Simulation summary

baddeleyite (O2Zr), carbon substitutional on oxygen, charge -2, on the O site with 4 Zr at 2.15 to 2.27 Å by r²SCAN (remark: such values missed their lab check, which had only other elements) -> initial-state Zr 3d core-level binding energy shift relative to the pristine crystal, averaged over 2 atoms at 2.1 Å from the defect center (lower value of 2 inequivalent site types at that distance) -1.12 eV, Zr 3d BE shift vs. defect-free bulk in the initial-state approximation (single atom 2.1 Å from the defect centre, higher-valued of 2 environments at this distance) -0.97 eV, initial-state Zr 3d core-level binding energy shift relative to the pristine crystal for an atom 2.2 Å from the defect center -1.05 eV, initial-state Zr 3d core-level binding energy shift relative to the pristine crystal for an atom 4.5 Å from the defect center -0.47 eV